LAK on r2SCAN geometries run on amorphous In-Ga mixed oxide with a molar In-to-Ga ratio of 1:5, O atom (bonded to 4 Ga; to 3 Ga without the defect; 3.50 Å from the defect) at an O vacancy with one H 3.2 Å away (charge -1; as H on metal; the missing O was bonded to 3 Ga; the metals nearest to the vacant site are Ga at 1.6 Å, In at 1.8 Å, Ga at 2.1 Å, Ga at 3.1 Å and Ga at 3.4 Å) (remark: such values missed their lab check; a learned potential made the glass; metals trap two of the electrons, and in HSE06 such forms are almost never as stable as charge +1) finished: ¹⁷O quadrupolar coupling constant C_Q = 2.41 MHz
DFT-r2SCAN run on amorphous 10:1:1 indium-gallium-zinc oxide, O atom (bonded to 4 In; 2.85 Å from the defect) at interstitial H (charge -1; as H on metal; nearest metals In at 1.8 Å, In at 2.6 Å, In at 2.9 Å, In at 3.0 Å and In at 3.1 Å) (remark: not checked against measurements; a learned potential made the glass; the structure isn't a minimum in HSE06; usually not the lowest form at this charge; without the cell's charged background, about 0.2 eV higher per unit of positive charge; with the core hole its sign may differ) finished: initial-state O 1s core-level binding energy shift relative to the O average in the defect-free film = -0.22 eV, ΔEB(O 1s, initial state) with respect to the same site in the defect-free cell = -0.35 eV
r2SCAN on HSE06 geometries run on bixbyite In2O3 [No. 206], Hf–vacancy complex (HfIn–VIn), charge -1, spin 1/2, on the In site with 6 O at a mean 2.18 Å and the In site with 6 O at a mean 2.19 Å, about C1 symmetry, nucleus: O with 4 In at 2.16 to 2.22 Å, 2.66 Å from the atom with the most spin (remark: this charge is never the stable one; in a test radical the isotropic part was over 25% off the all-electron value) finished: isotropic hyperfine interaction with the oxygen-17 nucleus = -8.43 MHz, A_dip(¹⁷O) (A∥ = A_iso + 2A_dip) = -13.0 MHz
r2SCAN on HSE06 geometries run on β-Si3N4, Mg–Si complex (MgSi–SiN), charge 0, spin 1/2, on the N site with 3 Si at a mean 1.73 Å, about Cs symmetry, nucleus: Mg with 3 N at 2.12 to 2.18 Å and 1 Si at 2.45 Å, part of the defect, 2.53 Å from the atom with the most spin finished: magnesium-25 quadrupole coupling constant eQV_zz/h = -17.2 MHz, ∫(ρ↑ − ρ↓) dV over the atom's Voronoi cell = 0.133 electrons
rev-vdW-DF2 run on TaF4 adsorbed on Al-terminated Al3Ta(110) precovered with 2.9 I per nm², 1.4 nm² cell finished: total net Bader charge summed over the adsorbate atoms = -1.78 e, work-function difference between the surface with and without the adsorbate = -0.06 eV, maximum harmonic vibrational wavenumber of the adsorbate = 472 cm⁻¹
LAK on r2SCAN geometries run on amorphous 1:3:6 indium-gallium-zinc oxide, O atom (bonded to 1 In, 1 Ga and 2 Zn; 3.53 Å from the defect) at an O vacancy (charge 0; the missing O was bonded to 1 Ga and 3 Zn; nearest metals Zn at 1.7 Å, Zn at 1.7 Å, Zn at 1.9 Å, Ga at 2.1 Å and Ga at 3.3 Å) (remark: such values missed their lab check; a learned potential made the glass) finished: ¹⁷O quadrupolar coupling constant C_Q = 3.17 MHz
DFT-HSE06 run on interstitial oxygen near the interfaces of a ZrO2/SiO2 bilayer dielectric on Si(001), 2.4 Å into the amorphous SiO2 from interface 3, the second interface of SiO2 with ZrO2, bonded to 2 Si at charge 0, bonded to 2 Si at charge -2 (remark: one site in one model; one charge is only metastable; the defect moves or rebonds away from this site; not converged with the cell's size; this method missed its lab check; includes rebonding) finished: configuration-coordinate difference ΔQ between the -1 and -2 charge states = 14.5 amu^½ Å
r2SCAN+rVV10 run on cluster of 5 aluminum atoms on the bare (001) face of C54 TiSi2, lowest-energy isomer identified, without surface reaction (remark: this method missed its lab check; the thin slab distorts; the surface is metastable, as it has a lower form) finished: energy per metal atom referenced to the bulk phase of the metal = -0.05 eV, Eb/n relative to isolated gas-phase atoms (positive = bound) = 3.79 eV, fragmentation energy into adsorbed clusters of 3 and 2 atoms = 0.26 eV
harmonic transition-state theory on RPBE//rev-vdW-DF2 run on the reaction CoCl2* → CoCl* + Cl* on Si-terminated CoSi2(111) precovered with 5.4 Co per nm², 1.12 nm² cell finished: log10(kf/s⁻¹) at 200 °C = 7.9, log10(kf/s⁻¹) at 300 °C = 8.7, log10(kf/s⁻¹) at 400 °C = 9.3, common logarithm of the rate constant of the back reaction in s⁻¹ per site, at 300 °C and unit coverages = 10.7, log10 of the fraction of gas-phase collisions with the surface that lead to reaction at 300 °C = 0.0
r2SCAN molecular dynamics run on α-quartz SiO2(0001), geminal silanol density 9.7 nm⁻², loaded with 5.6 nm⁻² HCl, one impact of a neutral 25 eV Ar atom, incident along the normal, on a line that passes 1.41 Å from Cl 2.6 Å above the top and 1.92 Å from H 2.7 Å above the top, slab at 0 K, depths below the host's highest atom, negative above it (remark: the total energy wasn't well conserved; one trajectory, not a mean) finished: slab KE at t = 1.2 fs = 0.00 eV, slab KE at t = 7.1 fs = 0.00 eV, slab KE at t = 13 fs = 0.01 eV, slab KE at t = 19 fs = 0.34 eV, slab KE at t = 24.1 fs = 2.10 eV, slab KE at t = 26.7 fs = 3.78 eV
HSE06 on r2SCAN+rVV10 geometries run on Hf0.5Zr0.5O2 in the tetragonal P42/nmc phase with 12.5% lanthanum and 6.25% molybdenum substitution on the cation sublattice, fully relaxed, single Hf13Zr13La4Mo2O64 SQS (remark: not checked against measurements; the tetragonal cell is distorted, and is tetragonal only on average) finished: highest occupied electronic level measured from that of the polar Pca2_1 structure, with energies lined up at the anions = -0.04 eV, conduction-band offset relative to the polar Pca21 phase (anion-aligned) = 0.45 eV
r2SCAN molecular dynamics run on Mo(110), with half a layer of O in threefold hollows (2×1), one impact of a neutral 15 eV Ar atom, incident along the normal, aimed at a point 0.1 Å from the highest atom, which is O, on a line that passes 0.10 Å from O 1.1 Å above the top and 1.65 Å from Mo at the top, slab at 0 K, depths below the host's highest atom, negative above it (remark: one trajectory, not a mean) finished: projectile nearest-neighbour distance after 1.3 fs = 3.34 angstrom, projectile nearest-neighbour distance after 8.9 fs = 2.69 angstrom, projectile nearest-neighbour distance after 16.7 fs = 2.08 angstrom, projectile nearest-neighbour distance after 25.7 fs = 1.71 angstrom, projectile nearest-neighbour distance after 27.9 fs = 1.73 angstrom, projectile nearest-neighbour distance after 55.3 fs = 2.67 angstrom
RPBE//rev-vdW-DF2 run on reaction Si2H6* → 2 SiH3* on Si-terminated tetragonal MoSi2(112) precovered with 2.4 (CH3)3CN per nm², slab cell with a surface area of 1.65 nm² (remark: the reactant is unbound in this method, so this means little) finished: Ea from the adsorbed reactant = 2.21 eV
DFT-HSE06 run on Ge, Co interstitial defect (Co_i), at the measured lattice, charge +1, spin 1, about Td symmetry, nucleus: Ge with 4 Ge at 2.45 Å, 4.69 Å from the atom with the most spin, mean of 12 alike (remark: the isotropic part lacks core polarization) finished: isotropic component of the germanium-73 hyperfine tensor = -1.86 MHz, ⁷³Ge axial hyperfine parameter b (defined by A∥ = a + 2b) = -0.16 MHz
HSE06 on r2SCAN geometries run on amorphous In-Zn mixed oxide with a molar In-to-Zn ratio of 1:2, O atom (bonded to 2 In and 2 Zn; 2.67 Å from the defect) at interstitial H (charge -1; as H on metal; nearest metals Zn at 1.7 Å, In at 2.0 Å, Zn at 2.7 Å, In at 2.8 Å and Zn at 2.9 Å) (remark: such values missed their lab check; a learned potential made the glass; usually not the lowest form at this charge; includes a lasting rearrangement of the glass) finished: ¹⁷O quadrupolar coupling constant C_Q = -4.21 MHz
rev-vdW-DF2//r2SCAN+rVV10 run on clean a-Al2O3 surface, etch step *OH + *OH → *O + H2O(g) (H2O forming from OH and a neighbouring OH; once the site has reacted with 2 HCl), site O initially bonded to H (0.97 Å), Al (1.85 Å), Al (1.88 Å) and Al (2.40 Å), breaking the 0.97 Å bond, 1.11 nm² cell (remark: not checked against measurements; one patch of a glass that a learned potential made; the initial surface may have a lower form) finished: reaction energy to separated products = 2.03 eV, energy of reaction to the adsorbed products, before desorption = 1.19 eV